Calculated properties

compound & system & functional & Hirshfeld N$_α$ − N$_β$ for each F atom \\
\hline
gaseous RuMeF3⁻ & quartet, anion of: trifluoro(methyl)ruthenium & ωB97X-D3(BJ) & 0.13 \\